A Ga atom (neighbours O at 1.80, 1.84, 1.87 and 1.91 Å; nearest metal Zn at 3.09 Å; 4.81 Å from the defect) at an O vacancy holding one H (charge 0; as H on metal; the missing O was bonded to 3 Ga; nearest metals Ga at 1.6 Å, Ga at 2.0 Å, Ga at 2.1 Å, Zn at 3.2 Å and Zn at 3.3 Å) in Ga-Zn-O in the amorphous phase (Ga:Zn at. ratio 1:1) was studied in r2SCAN (remark: not checked against measurements; a learned potential made the glass; it may ionize in a larger cell; this method's Ga and In couplings were 30 to 70% too small in two measured radicals; the isotropic part lacks core polarization; this form is never the stable one in HSE06), where its isotropic ⁶⁹Ga hyperfine interaction A<sub>iso</sub> equals 40.7 MHz, its smallest-magnitude principal value of the ⁶⁹Ga hyperfine tensor equals 38.8 MHz, its intermediate-magnitude principal value of the ⁶⁹Ga hyperfine tensor equals 39.3 MHz and its ⁶⁹Ga hyperfine principal value (largest in magnitude) equals 44.2 MHz. Within r2SCAN, a free-standing 0.44 nm diameter [110] nanowire of Mo3Al (space group Pm-3n) (7 atoms per repeat, as Al2Mo5) (remark: magnetic here, unlike the bulk, perhaps spuriously; functionals differ widely on its moments) is found to have a max. site magnetic moment of 1.23 μ_B, a lowest site magnetic moment (largest moment taken as positive) of -1.15 μ_B and a sum of local magnetic moments per 7-atom cell of 0.17 μ_B. The reaction Mg(CNCH3)* + CNCH3(g) → Mg(CNCH3)2* at a top Mg atom (originally bonded to 5 Cl) on MgCl<sub>2</sub>(10-14) facet (periodic surface cell, 1.56 nm² in area) was studied in ωB97M-V//r2SCAN+rVV10 (remark: not checked against measurements; a state may be metastable), where its energy change on ligand uptake equals -0.52 eV. Within PBE0-D3(BJ)//ωB97X-D3(BJ), the gas-phase abstraction Ru(Me-amd)2(CO)2 + CH3 → Ru(CH3NC(CH3)NCH2)(Me-amd)(CO)2 + CH4 (Me-amd: N,N'-dimethylacetamidinate) (remark: the same calculation in ωB97M-V missed its lab check on transition metals' reaction enthalpies) is found to have a ΔH<sub>rxn</sub> at 298 K of -87.4 kJ mol⁻¹. Within ωB97M-V//r2SCAN+rVV10, the ligand transfer F* + GaCl3 → Cl* + GaFCl2, which hands Cl to a top Si atom (originally bonded to 3 O and 1 F) on amorphous SiO2 with 4.1 F per nm² (1.45 nm² cell) (remark: not checked against measurements; one patch of a glass that a learned potential made; the surface is metastable, as it has a lower form) is found to have an adsorption energy E<sub>ads</sub> prior to reaction, with negative values for exothermic adsorption of -0.71 eV, an energy of reaction between the separated reactants and the separated products of 0.91 eV, an energy of the adsorbed products relative to the separated reactants, before desorption of -0.11 eV and a desorption energy of the volatile product of 1.02 eV. Within HSE06 on r2SCAN geometries, a Zn atom (bonded to 4 O and 1 H; to 4 O without the defect; 1.87 Å from the defect) at interstitial H (charge -1; as H on metal; nearest metals Zn at 1.6 Å, Zn at 1.9 Å, Zn at 2.1 Å, Zn at 3.0 Å and Zn at 3.1 Å) in In-Zn-O in the amorphous phase (In:Zn at. ratio 1:5) (remark: such values missed their lab check; a learned potential made the glass; usually not the lowest form at this charge; the sign means little, as η is near 1) is found to have a nuclear quadrupole coupling constant C_Q of ⁶⁷Zn of -15.8 MHz. Within PBEsol, Hf<sub>0.5</sub>Zr<sub>0.5</sub>O<sub>2</sub> in the tetragonal P42/nmc structure with Ta replacing 12.5% of the cations and N replacing 6.25% of the anions (fully relaxed Hf<sub>14</sub>Zr<sub>14</sub>Ta<sub>4</sub>O<sub>60</sub>N<sub>4</sub> supercell, one special quasi-random structure) (remark: the same calculation in r2SCAN+rVV10 missed its lab check) is found to have a total energy relative to the ferroelectric orthorhombic phase (Pca21) of 54.3 meV per formula unit. A freestanding 1.26-nm-thick (101)-oriented thin film of tetragonal Ru<sub>2</sub>Al<sub>3</sub> (space group I4/mmm) (21-layer slab, Al-terminated on both sides, outermost Al–Al interlayer spacing 0.58 Å before relaxation) was studied in RPBE on rescaled r2SCAN geometries, where its DOS at E<sub>F</sub> equals 0.336 states/(eV atom). A pair made of fluorine incorporated on the oxygen sublattice and aluminum incorporated on the zirconium sublattice in HfZrO<sub>4</sub> (space group Pc) (polar orthorhombic phase, Hf and Zr in alternate (001) planes, charge -1, spin 1/2, on the O site with 1 Hf and 2 Zr at a mean 2.11 Å, about C1 symmetry, nucleus: Zr with 6 O at 2.08 to 2.44 Å and 1 F at 2.47 Å, with the most spin) was studied in HSE06 (remark: hardly checked against measurements for such a metal; the orbital term is left out, and may be large; the isotropic part lacks core polarization), where its axial hyperfine parameter b of ⁹¹Zr (defined by A∥ = a + 2b) equals -13.3 MHz. Within r2SCAN ΔSCF on r2SCAN+rVV10 geometries, an F atom (bonded to Cl; accepting an H bond from O) of intact adsorbed ClF3 on (0001) face of wurtzite-structure ZnO after hydroxylation, carrying 5.6 OH bridges per nm² (adsorbed at an areal density of 0.92/nm²) (remark: not checked against measurements; the slab has an unscreened polarization field; partly dissociated, with a bond stretched by over 18%; at best metastable, as a reacted form is lower; a bond of the surface opens) is found to have an initial-state part of the F 1s shift (relative to F bonded to Cl in gaseous ClF3, 1.61 Å from its heavy neighbour) of -5.91 eV. An O atom (bonded to 1 Ga and 3 Zn; 2.99 Å from the defect) at an O vacancy holding one H (charge +1; as H on metal; the missing O was bonded to 1 Ga and 3 Zn; nearest metals Ga at 1.7 Å, Zn at 2.2 Å, Zn at 2.3 Å, Zn at 2.6 Å and Zn at 3.4 Å) in Ga-Zn-O in the amorphous phase (Ga:Zn at. ratio 1:2) was studied in LAK on r2SCAN geometries (remark: such values missed their lab check; a learned potential made the glass), where its nuclear quadrupole coupling constant C_Q of ¹⁷O equals -3.70 MHz. A C atom (in CH2; bonded to 2 H, and to 2 Si of the surface) of reacted CH2 (inserted into a surface Si-Si bond) on silicon (100) surface in the 2×1 reconstruction with one chlorine atom bonded to each dimer atom (adsorbed at an areal density of 0.85/nm²) was studied in r2SCAN+rVV10 (remark: other products may be lower), where its d(C–H) equals 1.10 angstrom, its d(C–Si_surf) equals 1.86 angstrom and its vertical position with respect to the top non-H surface atom prior to adsorption equals -0.9 angstrom. the reaction SiH2I2* → SiHI2* + H* on Si-terminated TaSi2(10-12) precovered with 15.7 F per nm² (1.53 nm² cell) was studied in harmonic transition-state theory on r2SCAN+rVV10//rev-vdW-DF2 (remark: the same calculation in rev-vdW-DF2 missed its lab check on clean surfaces' barriers; the surface itself rearranges; it may split as it lands; the layer has a lower arrangement that the search missed; the layer rearranges into a lower form than its reference; the search may have missed a lower arrangement of the layer; may include a further rebuilding of the surface), where its log10 of the forward rate constant in s⁻¹ at 200 °C equals -0.1, its log10 of the forward rate constant in s⁻¹ at 300 °C equals 2.1 and its log10 of the forward rate constant in s⁻¹ at 400 °C equals 3.6. the cleavage of SiHCl<sub>3</sub>* into SiCl<sub>3</sub>* and H* on the (111) face of Ni/Si-terminated NiSi predosed with 1.9 acac per square nanometre (1.54 nm² cell, acac: acetylacetonate) was studied in r2SCAN+rVV10//rev-vdW-DF2 (remark: the same calculation in rev-vdW-DF2 missed its lab check on clean surfaces' barriers; the clean surface's cell may differ in width), where its transition-state energy relative to that on the clean surface, both referenced to the gas phase equals 0.03 eV. Within LAK on r2SCAN geometries, an O atom (bonded to 1 Ga and 2 Zn at 1.81 to 2.01 Å) in amorphous In-Ga-Zn oxide (In:Ga:Zn = 5:1:3) (defect-free, quenched sample 6) (remark: such values missed their lab check; a learned potential made the glass) is found to have a nuclear quadrupole coupling constant C_Q of ¹⁷O of 2.98 MHz. Ni(CH2CHCH2)Cp adsorbed on Al/Ni-terminated NiAl(110) precovered with 12.8 Al per nm² (slab area 0.94 × 10⁻¹⁴ cm² per cell) was studied in rev-vdW-DF2 (remark: this method missed its lab check on clean surfaces), where its formation energy relative to gaseous Ni(CH2CHCH2)Cp equals -1.95 eV. Within BEEF-vdW on rev-vdW-DF2 geometries, an ordered monolayer of the carboxylic acid C9H18O2 (R-COOH → RCOO* + ½ H2, R = octyl) on bare RuAl(110) (3.99 molecules per nm², 1 per cell) (remark: not checked against measurements; r2SCAN+rVV10's magnetism here may be an artefact) is found to have a ΔE<sub>rxn</sub> per molecule (vs uncoated surface + gas, negative if favourable) of -1.64 eV and a work function Φ of the uncoated substrate of 4.90 eV. An O atom (bonded to 2 Ga and 1 Zn; 3.07 Å from the defect) (the higher in coupling of 2 such) at an O vacancy holding one H (charge +1; as H on metal; the missing O was bonded to 2 Ga and 1 Zn; nearest metals Ga at 1.7 Å, Zn at 2.1 Å, Ga at 2.4 Å, Zn at 3.5 Å and Zn at 3.6 Å) in amorphous InGaZnO_x (In/Ga/Zn molar ratio 1/1/2) was studied in r2SCAN (remark: such values missed their lab check; a learned potential made the glass), where its nuclear quadrupole coupling constant C_Q of ¹⁷O equals 5.09 MHz and its EFG asymmetry parameter η equals 0.62. Within LAK on r2SCAN geometries, an O atom (bonded to 2 Ga and 1 Zn; 3.41 Å from the defect) at interstitial H (charge -1; as H on metal; nearest metals Zn at 1.7 Å, Zn at 1.7 Å, Ga at 2.5 Å, Ga at 3.1 Å and Ga at 3.3 Å) in Ga-Zn-O in the amorphous phase (Ga:Zn at. ratio 2:1) (remark: such values missed their lab check; a learned potential made the glass; usually not the lowest form at this charge; includes a lasting rearrangement of the glass) is found to have a nuclear quadrupole coupling constant C_Q of ¹⁷O of 5.01 MHz. Within PBEsol on HSE06 geometries, Be on Hf's site in monoclinic HfO2 (space group P21/c) (charge -1, spin 1/2, about C1 symmetry, nucleus: Hf with 7 O at 2.02 to 2.25 Å, 4.23 Å from the atom with the most spin) (remark: this charge is never the stable one) is found to have a spin-up minus spin-down electron count in the atom's Voronoi cell of 0.009 electrons. tetragonal SrTiO<sub>3</sub>(001) with SrO termination, initially bare, after uptake of 14.9 HF/nm² (periodic surface cell, 1.21 nm² in area) was studied in r2SCAN+rVV10 (remark: a rebuilt layer, which a real surface needn't reach; from a provisional projection), where its mean F-Ti ICOHP (added F bonded to 2 Sr and 1 Ti, with at least one of those over 0.6 Å above it) equals -3.25 eV, its mean F-Ti bond order ICOBI (added F bonded to 2 Sr and 1 Ti, with at least one of those over 0.6 Å above it) equals 0.38, its mean F-Sr ICOHP (added F bonded to 2 Sr and 1 Ti, with at least one of those over 0.6 Å above it) equals -0.63 eV and its mean F-Sr bond order ICOBI (added F bonded to 2 Sr and 1 Ti, with at least one of those over 0.6 Å above it) equals 0.06. La-doped wurtzite ZnO with La on 12.5% of cation sites and charge-compensating vacancies on 6.25% of cation sites (0 GPa, one Zn<sub>39</sub>La<sub>6</sub>O<sub>48</sub> quasirandom supercell, spatially uniform +P to −P switching through P6_3/mmc) was studied in LDA (remark: not checked against measurements), where its energy barrier to polarisation reversal, ΔE<sub>b</sub> equals 145.9 meV per formula unit, its end-point energy difference of the switching path (final minus initial) at fixed dopant arrangement equals 23.9 meV per formula unit and its ½ΔP on switching, c-axis component equals 86.0 μC/cm2. Within r2SCAN, a pair made of the silicon vacancy and phosphorus incorporated on the silicon sublattice in 4H-SiC (polytype 4H, total charge Q = -1, local symmetry Cs) is found to have a d<sub>min</sub>(P–C) at the defect of 1.697 angstrom and a total spin magnetic moment of 2 μ_B. Within harmonic transition-state theory on rev-vdW-DF2, the reaction CH<sub>3</sub>CCCCH<sub>2</sub>* → CH<sub>3</sub>CC* + CH<sub>2</sub>C* on Al/Rh-terminated RhAl(110) precovered with 4.9 AlCl per nm² (slab area 1.01 × 10⁻¹⁴ cm² per cell) (remark: this method missed its lab check on clean surfaces' barriers) is found to have a log10 of the reverse reaction rate per site in s⁻¹ at unit coverages and 300 °C of 3.2.